Simulation summary

hybrid DFT (HSE06) predicts that monoclinic TlAuI6 (010) [C2/m] (11.2 Å thick) has an electron affinity of 4.46 eV.
DFT-PBEsol gives a neutral In-on-Ga antisite in InGaAs2 [P-4m2] (32-atom cell, from the pure elements) a formation energy of 0.23 eV.
HSE06+D3 predicts that a sheet of monoclinic Sb2SeTe2 [C2/m] (1 layer thick) has an ionization potential of 5.33 eV.
TASK predicts that O3-NiO2 has a mean electron effective mass of 1.08 electron masses.
AM05 gives neutral antisite indium on the aluminum sublattice (site 2 of 5) in monoclinic In2Al5As5Sb2 [Cm] (42-atom host supercell, chemical potentials taken from the elemental phases) (remark: doubtful: it includes the strain energy of another functional's geometry) a formation energy of 0.33 eV.
WC gives orthorhombic GaAl4PSb4 (100) [Imm2] (8.5 Å thick) (remark: doubtful: it includes the strain energy of another functional's geometry) a surface energy of 0.65 J/m².
r²SCAN+D3(BJ) gives a neutral titanium-site vacancy in trigonal NbTi2C3 [P-3m1] (24-atom host supercell, chemical potentials taken from the elemental phases) a formation energy of 8.36 eV.
vdW-DF3-opt2 gives orthorhombic CdHg2S3 [Imm2] (remark: doubtful: it includes the strain energy of another functional's geometry) a formation energy of -0.38 eV per atom.
DFT-PBEsol predicts that substitutional cadmium on the tin site in A15 Ta3Sn (12.5% Cd doping) has a density of states within about 0.4 eV of the Fermi level of 1.044 states/eV per atom.
PET-OMat-S (machine-learned potential) predicts that orthorhombic Pd4Au5 [Immm] has a bulk modulus of 150 GPa.
optB88-vdW gives substitutional scandium on the hafnium site in cubic HfMoFe4 [F-43m] (sublattice concentration 1/4) a density of states within about 0.4 eV of the Fermi level of 1.484 states/eV per atom, a spin polarisation near the Fermi level of 1.04 % and a largest spin moment on one atom of 1.664 μB.
DFT-PBEsol gives cubic Sr2RuH6 [Fm-3m] a longitudinal speed of sound in a polycrystal of 4.691 km/s, a transverse speed of sound in a polycrystal of 2.755 km/s and an elastic Debye temperature of 399.4 K.
MS1 gives CaMgSe2 [Amm2] a formation energy of -1.64 eV per atom.
DFT-PBEsol gives a neutral P-on-Ga antisite (site 2 of 5) in InGa5P5As [Cm] (36-atom cell, from the pure elements) a formation energy of 2.09 eV.
DFT-PBEsol predicts that Sb substituting for Pb (site 1 of 3) in SrPb3Ti4O12 [Amm2] (1 in 6) (remark: doubtful: the moment doesn't fit the electron count, so bands are partly filled on this k-mesh) has a net spin moment of the cell of 0.778 μB and a largest spin moment on one atom of 0.137 μB.
DFT-PBEsol gives hexagonal HfCoAl [P-62m] a density of states within about 0.2 eV of the Fermi level of 0.709 states/eV per atom, a shear modulus (Hill average) of 58.36 GPa, a Young's modulus (Hill average) of 156.3 GPa, an elastic constant C11 of 239.3 GPa, an elastic constant C12 of 98.12 GPa and an elastic constant C13 of 151.0 GPa.
HSE12 predicts that substitutional silicon on the rhodium site in L12 VRh3 (sublattice concentration 1/24) has a density of states within about 0.4 eV of the Fermi level of 0.354 states/eV per atom.
r²SCAN+SOC gives hexagonal Ag2V3S6Te [P-62m] a density of states within about 0.4 eV of the Fermi level of 0.436 states/eV per atom.
r²SCAN+SOC predicts that orthorhombic Zr3NbN3 (110) [Cmcm] (12.6 Å thick) has a work function of 3.16 eV.
r²SCAN+SOC gives a neutral Sn vacancy in HfZrSn [Pnma] (24-atom cell) a density of states within about 0.4 eV of the Fermi level of 0.874 states/eV per atom.
r²SCAN+SOC gives hexagonal La2AuZnSi2 [P-6m2] a density of states within about 0.2 eV of the Fermi level of 0.732 states/eV per atom.
BEEF-vdW predicts that the (101) surface of BaFe2Si2 [I4/mmm] (11.4 Å film) has a density of states within about 0.2 eV of the Fermi level of 0.729 states/eV per atom, a spin polarisation near the Fermi level of -26.05 % and a largest spin moment on one atom of 1.843 μB.
DFT (r2SCAN) gives tetragonal Nb3Pd2 (101) [I4/mmm] (11.0 Å thick) a surface energy of 2.41 J/m².
PET-OMat-S (machine-learned potential) gives tetragonal Hf2MoPd [P4/mmm] an elastic constant C44 of 46.88 GPa, a Poisson's ratio (Hill average) of 0.347, a longitudinal speed of sound in a polycrystal of 4.136 km/s, a transverse speed of sound in a polycrystal of 2.000 km/s and an elastic Debye temperature of 254.3 K.